DFT results

interstitial O near the interfaces of HfO2 on an interfacial SiO2 layer on Si(001) (0.9 Å into the amorphous HfO2 from interface 2, the first interface of SiO2 with HfO2, bonded to 1 Hf + 1 O + 1 Si at charge 0, bonded to 1 Hf + 2 Si at charge -2, Fermi level at the VBM of Si, against O2 molecules) was studied in HISS (remark: one site in one model; the defect moves or rebonds away from this site; its depth differs with its charge; not checked against measurements), where its defect formation energy in charge state -1 equals 0.69 eV.
Within r²SCAN+rVV10//rev-vdW-DF2, the reaction Si2Cl6* → 2 SiCl3* on Si-terminated C54-TiSi2(111) precovered with 3.7 CH3CH(CH3)O per nm² (1.36 nm² cell) (remark: the same calculation in rev-vdW-DF2 missed its lab check on clean surfaces' barriers; the barrier may be too high, as the path starts above the reactants' lowest state; the surface itself rearranges; the layer rearranges into a higher form than its reference, and a lower one may exist; only an estimate, as no saddle converged) is found to have an apparent activation energy relative to the gas-phase reactant of 1.48 eV.
Within HSE06 hybrid DFT, a sulfur dopant on an oxygen site in baddeleyite (zirconia) (charge -1, spin 1/2, on the O site with 3 Zr at a mean 2.09 Å, about C1 symmetry, nucleus: Zr with 7 O at 2.03 to 2.32 Å, 4.0 Å from the atom with the most spin) (remark: hardly checked against measurements for such a metal; the orbital term is left out, and may be large; the isotropic part lacks core polarization) is found to have a ⁹¹Zr anisotropic hyperfine coupling constant b (A∥ = a + 2b) of 0.88 MHz.
Within PBEsol on HSE06 geometries, a pair made of a sulfur dopant on a phosphorus site and an indium vacancy in indium phosphide (charge 0, spin 1, about Cs symmetry, nucleus: P with 3 In at 2.55 to 2.56 Å, with the most spin, mean of 2 alike) (remark: the ground state is unsure; the isotropic part lacks core polarization; in a test radical the isotropic part was over 25% off the all-electron value) is found to have an isotropic ³¹P hyperfine coupling constant of 106 MHz and a ³¹P dipolar HFC A_dip (A∥ = A_iso + 2A_dip) of 92.6 MHz.
Within RPBE on r²SCAN geometries, an iron dopant on a carbon site in tantalum hemicarbide in P-3m1 is found to have a local magnetic moment on Fe of 0 μ_B.
Within DD-PBE0 on HSE06 geometries, a pair made of an indium dopant on a gallium site and a manganese dopant on a gallium site in gallium nitride (charge 0, spin 2, about Cs symmetry, nucleus: Ga with 4 N at 1.94 to 1.95 Å, 3.15 Å from the atom with the most spin, mean of 2 alike) (remark: the isotropic part lacks core polarization) is found to have an isotropic hf interaction constant a of ⁶⁹Ga of 15.5 MHz and a ⁶⁹Ga anisotropic hyperfine parameter b (A∥ = a + 2b) of 0.92 MHz.
Within PBEsol on HSE06 geometries, an osmium dopant on a gallium site in beta-gallium oxide (charge +1, spin 1, on the Ga site with 6 O at a mean 2.00 Å, about Cs symmetry, nucleus: Os with 6 O at 1.96 to 2.06 Å, part of the defect and with the most spin) (remark: transition-metal guests' couplings missed their lab check; the orbital term is left out, and may be large; the isotropic part lacks core polarization) is found to have an axial part b of the ¹⁸⁹Os hyperfine interaction (A∥ = a_iso + 2b) of 42.5 MHz.
one Br atom on free-standing graphene with a divacancy was studied in transition-state theory on r²SCAN+rVV10 (remark: not checked against measurements; bonds of the sheet break open; the atom probably desorbs more easily than it passes; rough, by a factor of ten or more; no tunnelling), where its log10 of the jump frequency in s⁻¹ from the landing site over the through-membrane barrier at 25 °C equals -19.7, its log10(A / s⁻¹) for passage through the sheet from the landing site at 25 °C equals 11.6, its log10 of the jump frequency in s⁻¹ from the landing site over the through-membrane barrier at 400 °C equals -2.2 and its log10(A / s⁻¹) for passage through the sheet from the landing site at 400 °C equals 11.6.
the surface reaction SiHN(CH3)2(ads) → SiN(CH3)2(ads) + H(ads) on ScSi(010) with mixed Sc/Si termination (c < a < b) was studied in harmonic transition-state theory on rev-vdW-DF2 (remark: this method missed its lab check on barriers), where its log10 of the rate constant of the forward reaction in s⁻¹ at 200 °C equals 9.5, its log10 of the rate constant of the forward reaction in s⁻¹ at 300 °C equals 10.1, its log10 of the rate constant of the forward reaction in s⁻¹ at 400 °C equals 10.6 and its lg(k_rev/s⁻¹) at 300 °C, site-normalised, unit coverages equals 8.2.
Within HSE06 hybrid DFT, a pair made of an aluminum dopant on a tin site and an aluminum dopant on a tin site in rutile tin dioxide in P4_2/mnm (global-minimum configuration found for each charge state) (remark: the supercell may bias an open shell's anisotropy; not checked against measurements) is found to have a lowest principal elastic dipole moment at charge 0 (positive sign: defect expands the lattice) of -24.1 eV, an intermediate principal elastic dipole component, charge 0 (sign convention: positive = expansive) of -15.6 eV and a largest eigenvalue of the defect force-dipole tensor at charge 0 (positive when the defect expands the lattice) of -14.9 eV.
Within PBEsol on HSE06 geometries, a pair made of a silicon-on-nitrogen antisite defect and a titanium dopant on a silicon site in beta-silicon nitride (charge +3, spin 1, on the N site with 3 Si at a mean 1.74 Å, about Cs symmetry, nucleus: Si with 4 N at 1.67 to 1.88 Å and 1 Si at 2.50 Å, 2.95 Å from the atom with the most spin) (remark: the isotropic part lacks core polarization) is found to have a Fermi-contact hyperfine coupling a for silicon-29 of -5.16 MHz and an axial component b of the ²⁹Si hyperfine tensor (A∥ = a + 2b) of -0.41 MHz.
an Ga atom dissolved interstitially in amorphous HfO2 (defect charge +2, energetically preferred site of each cell, arithmetic mean over cells) was studied in r2SCAN meta-GGA (remark: this method missed its lab check; a learned potential made the glass; charge or spin leaves the guest in some cells), where its nearest-neighbour distance from Ga equals 1.88 Å.
Within ωB97M-V//ωB97X-D3(BJ), the gas-phase dissociation Zn(SMe)⁺ → Zn + SMe⁺ (rearranged) (remark: not checked against measurements) is found to have a dissociation energy (T = 0 K) of 1.00 eV.
The band of the O-H stretch of OH bonded to Al and Hf (the lower in wavenumber of 2 such; one mode per cell) at the reacting site after the step O-H* + HfCl4 → O-HfCl3* + HCl on (1-102)-oriented α-Al2O3 with a hydroxylated surface (4.1 terminal and 4.1 bridging OH sites/nm²) (1.2 nm² per periodic cell) was studied in r²SCAN+rVV10 (remark: not checked against measurements; the product may have lower forms), where its IR band intensity per simulation cell (electric field along the surface normal) equals 1.2 km/mol.
Within r2SCAN meta-GGA, an In atom (neighbours O at 2.06, 2.14, 2.14 and 2.27 Å; H at 1.81 Å; nearest metal Zn at 3.00 Å; 1.81 Å from the defect) at an O vacancy holding one H (charge 0; as H on metal; the missing O was bonded to 3 In; nearest metals In at 2.1 Å, In at 2.2 Å, In at 2.8 Å, In at 3.5 Å and Zn at 3.6 Å) in amorphous In-Zn-O with In:Zn = 1:5 (remark: not checked against measurements; a learned potential made the glass; it may ionize in a larger cell; this method's Ga and In couplings were 30 to 70% too small in two measured radicals; the isotropic part lacks core polarization; this form is never the stable one in HSE06) is found to have a Fermi contact term for ¹¹⁵In of -27.3 MHz, a smallest-magnitude principal value of the ¹¹⁵In hyperfine tensor of -15.3 MHz, a second-strongest principal hyperfine coupling to the indium-115 nucleus of -32.7 MHz and a ¹¹⁵In hyperfine coupling tensor principal component (largest in magnitude) of -34.0 MHz.
Within r²SCAN on r²SCAN+rVV10 geometries, reacted 2,2,6,6-tetramethyl-3,5-heptanedione (enol) (split into C11H19O2 (on Mo) and H (on O)) on Mo(110), with half a layer of O in threefold hollows (2×1) (coverage 0.55 per nm²) (remark: other products may be lower) is found to have a work function with the adsorbate present of 3.98 eV.
Within harmonic transition-state theory on optB88-vdW//rev-vdW-DF2, Cl stripping from SiClN(C(CH3)(NCH(CH3)2))(CH(CH3)2)* to SiN(C(CH3)(NCH(CH3)2))(CH(CH3)2)* + Cl* on NiSi(010) with Ni/Si termination (axes b < a < c) (remark: the same calculation in rev-vdW-DF2 missed its lab check on barriers) is found to have a log10 of the rate constant of the forward reaction in s⁻¹ at 200 °C of 6.9, a log10 of the rate constant of the forward reaction in s⁻¹ at 300 °C of 7.9 and a log10 of the rate constant of the forward reaction in s⁻¹ at 400 °C of 8.6.
Within r²SCAN-D4//ωB97X-D3(BJ), the product complex for the gas-phase ligand-exchange reaction GaF3 + SiCl4 → GaClF2 + SiCl3F (singlet spin state) (remark: not checked against measurements) is found to have a ΔH(298 K) relative to separated reactants of -126.5 kJ mol⁻¹.
a single Ir adatom on bare β-Mo2N(001) was studied in transition-state theory on r²SCAN+rVV10 with rev-vdW-DF2's prefactor (remark: this method missed its lab check on barriers; a lower route may have been missed; a lower site may have been missed; the adatom is metastable, as it's lower once it enters or rearranges the surface; the slab's magnetism may be an artefact), where its hopping rate per path in the easiest direction at 25 °C equals 3.1e-12 s⁻¹, its hopping rate per path in the easiest direction at 100 °C equals 1.6e-07 s⁻¹, its hopping rate per path in the easiest direction at 250 °C equals 0.039 s⁻¹ and its hopping rate per path in the easiest direction at 400 °C equals 38 s⁻¹.
Within r²SCAN molecular dynamics, the recoil ejection of SiF from the surface of Si0.5Ge0.5(100)-(2×1) with one H on each dimer atom, then H replaced by F at 1.6 per nm² (SiF given a 7.872 eV kick as a whole normal to and out of the surface, 1 Si-Si and 2 Si-Ge bonds to the surface, Si lying 1.55 Å below the top atom, 1.22 nm² lateral cell, 0 K, one MD run) is found to have a Δz(SiF, t = 107.8 fs) of 3.51 Å, a Δz(SiF, t = 136.3 fs) of 4.01 Å and a Δz(SiF, t = 170.8 fs) of 4.51 Å.
Within TASK, the oxygen vacancy with 2 neighboring O replaced by 2 N near the interface between amorphous SiO2 and amorphous InGaZnO4 (model 2) (at a depth of 0.5 Å in amorphous InGaZnO4 from interface 2) (remark: one site in one model; shallow levels aren't counted; involves a charge at which two N have bonded as N2 or its anion; the defect moves or rebonds away from this site; a nearby site is lower; a lower state of another sort isn't counted; includes a wider rearrangement of the stack) is found to have a stable charge state at the VBM of amorphous InGaZnO4 of 6 e.
Within r²SCAN on PBEsol geometries, W60B15N25 in the amorphous state (generated by melt quenching) (remark: some light atoms bonded to each other; a learned potential made the glass) is found to have a N(EF) of 0.42 states/(eV atom).
Within DFT-LDA, polar orthorhombic Hf0.5Zr0.5O2 (space group 29) with cation-site Sr at 3.12% and compensating O vacancies on 1.56% of the O sublattice (film orientation (111), biaxial strain -1%, one Zr16Hf15SrO63 SQS, switching path: uniform, via Pbcm, oxygen through the cation planes) (remark: not checked against measurements) is found to have a ferroelectric switching barrier of 140.2 meV per formula unit, an energy offset of the reversed-polarization state from the starting state, without dopant migration of 0.0 meV per formula unit and a switched charge density along c divided by two (Ps) of 64.0 μC/cm².
Within r²SCAN + harmonic transition-state theory, N migration by the interstitial mechanism in Ti2AlC in P63/mmc (in the fastest direction, within the (001) plane, under 1 bar of N2, as if the solution stayed dilute and no compound formed) (remark: not checked against measurements; reaching this path from the most stable site may cost more; beyond the dilute limit, so only a formal value) is found to have a log10 permeability in atoms/(m·s) at 100 °C of 18.7, a log10 permeability in atoms/(m·s) at 400 °C of 18.5 and a log10 permeability in atoms/(m·s) at 800 °C of 18.5.
A surface O atom (bonded to Hf, and to C of the adsorbate; accepting an H bond from O; 0.2 Å above the adsorbate-free surface's top heavy atom) beside reacted hexafluorobutadiene (split into F (on Hf) and C4F5 (on O)) on hydroxylated monoclinic HfO2(-111), with 2.3 terminal OH, 2.3 bridging OH and 2.3 H2O per nm² (coverage 0.76 per nm²) was studied in r²SCAN+rVV10 (remark: other products may be lower), where its bond length d(O-Hf) equals 2.17 Å, its O–C(ads) bond length equals 1.27 Å and its H-bond distance as acceptor, measured to the H on the donor O equals 2.00 Å.
A pair made of a nitrogen dopant on an arsenic site and a tin dopant on a gallium site in gallium arsenide (charge 0, spin 1/2, about C3v symmetry, nucleus: As with 4 Ga at 2.46 Å, 8.27 Å from the atom with the most spin, mean of 3 alike) was studied in PBEsol on HSE06 geometries (remark: a mean over unlike nuclei or directions; the isotropic part lacks core polarization; in a test radical the isotropic part was over 25% off the all-electron value), where its ⁷⁵As isotropic hfcc equals 58.5 MHz and its b(⁷⁵As) (anisotropic hf term, A∥ = a + 2b) equals 4.54 MHz.
Within PW6B95-D3(BJ)//ωB97X-D3(BJ), the reaction of WCl5 with H2O2 to form W(OOH)Cl4 and HCl in the gas phase (remark: the same calculation in ωB97M-V missed its lab check on activation energies; strong spin-orbit coupling is left out) is found to have a ΔH‡(298 K) relative to separated reactants on the doublet surface of 11.5 kJ mol⁻¹.
near-interface N_O in an a-Al2O3/a-InGa3Zn2O8 stack (z = 5.2 Å into a-Al2O3 (z = 0 at interface 1), bonding neighbors: 4 Al) was studied in TASK (remark: one site in one model; a metastable level in HSE06; includes a wider rearrangement of the stack; the same calculation in HSE06 missed its lab check), where its +3/+2 trap level above the valence band edge of amorphous InGa3Zn2O8 equals 0.98 eV and its +2/0 trap level above the valence band edge of amorphous InGa3Zn2O8 equals 0.59 eV.
N grain-boundary diffusion in bcc W, Σ9 (114)/[1-10] symmetric tilt boundary was studied in DFT (PBEsol) (remark: the same calculation in r2SCAN missed its lab check), where its activation enthalpy of diffusion in the [1-10] direction, including any defect formation enthalpy equals 1.01 eV, its activation enthalpy of diffusion in the [22-1] direction, including any defect formation enthalpy equals 2.99 eV, its minimum activation energy over directions, referenced to bulk diffusion equals 0.25 eV and its Qgb − Qv + E_seg (minimum over directions, E_seg < 0 for segregation) equals -2.28 eV.
Within r²SCAN on r²SCAN+rVV10 geometries, a surface O atom (bonded to H and Si, and to Zr of the adsorbate; donating an H bond to O; 0.1 Å above the adsorbate-free surface's top heavy atom) beside intact adsorbed Zr(NMe2)4 on 4H-SiC(0001), with one OH on each top Si atom (coverage 1.02 per nm²) (remark: an idealized termination; at best metastable, as a reacted form is lower) is found to have a Bader atomic charge q(O) in the electronic ground state of -1.51 e and a Q_Bader of O (final state, incl. core-hole charge) of -0.92 e.
Within DFT (PBEsol), anatase-type TiO2 with Ti-site co-doping by 1 In and 1 Sb per 16 formula units (most stable of the configurations tested, unstressed, P1 space group, axes in the ideal anatase setting with a ≤ b) (remark: not checked against measurements; functionals disagree on whether it's polar; the cell is polar, so this may be a frozen ferroelectric's response; includes local shifts around the defects) is found to have an ionic polarization calculated from formal charges of 1.6 μC/cm².
Within PBEsol ΔSCF on r²SCAN+rVV10 geometries, an O atom (in C4H10AlO; bonded to C and Al, and to Ti of the surface) of the adsorbed product of the step AlMe2(OiPr) → AlMe(OiPr)* + Me* on clean (100) surface of TiN (adsorption density 0.86 nm⁻²) (remark: not checked against measurements; the program warned about the relaxation's electronic state; the product may have lower forms; the hole is probably overscreened in this small cell) is found to have a core-level O 1s binding-energy shift (relative to O bonded to C and Al in gaseous AlMe2(OiPr), after adding the adsorbate-free surface's work function) of -1.54 eV.